First-principles data

crystal & symmetry & method & result \\
\hline
Na2O & P-3m1 & r2SCAN meta-GGA & energy relative to the R-3m structure 71.98 meV/atom \\
Al4Ga8AsPSb10 & Cm & r2SCAN meta-GGA & energy of formation -0.25 eV/atom \\